1. strontium indium oxide (Sr7In3O2) in Cmmm, orthorhombic: r2SCAN meta-GGA shear modulus G 27.4 GPa, Young's modulus 67.0 GPa, Poisson ratio 0.22, ρ_calc 4.80 g cm⁻³, incompressibility K 40.1 GPa, AU 0.39
2. Mg-Nb-Ir compound Mg2Nb2Ir3 in R-3m, rhombohedral: r2SCAN meta-GGA shear modulus G 68.0 GPa, Young's modulus 177 GPa, Poisson ratio 0.30, ρ_calc 10.9 g cm⁻³, incompressibility K 143 GPa, AU 0.41
3. zirconium tantalum carbide (ZrTaC) in Pmmn, orthorhombic: r2SCAN meta-GGA shear modulus G 90.6 GPa, Young's modulus 232 GPa, Poisson ratio 0.28, ρ_calc 10.1 g cm⁻³, incompressibility K 167 GPa, AU 0.91
4. Mg-In compound Mg5In4 in I4/mmm, tetragonal: r2SCAN meta-GGA shear modulus G 11.3 GPa, Young's modulus 31.4 GPa, Poisson ratio 0.39, ρ_calc 4.68 g cm⁻³, incompressibility K 45.5 GPa, AU 1.6
5. Sc-Hf-Mn compound ScHfMn4 in F-43m, cubic: r2SCAN meta-GGA shear modulus G 82.8 GPa, Young's modulus 186 GPa, Poisson ratio 0.12, ρ_calc 7.66 g cm⁻³, incompressibility K 82.6 GPa, AU 0.08
6. Mn-Fe-Sn compound MnFeSn4 in I4/mcm, tetragonal: r2SCAN meta-GGA shear modulus G 46.6 GPa, Young's modulus 114 GPa, Poisson ratio 0.22, ρ_calc 7.88 g cm⁻³, incompressibility K 68.4 GPa, AU 0.46
7. CdAl2Cl8 in Pc: r2SCAN+rVV10 shear modulus G 7.3 GPa, Young's modulus 18.7 GPa, Poisson ratio 0.28, ρ_calc 2.59 g cm⁻³, incompressibility K 13.3 GPa, AU 0.38
8. lutetium yttrium oxide (Lu5Y11O24) in P1, triclinic: r2SCAN meta-GGA shear modulus G 68.6 GPa, Young's modulus 179 GPa, Poisson ratio 0.31, ρ_calc 6.36 g cm⁻³, incompressibility K 154 GPa, AU 0.10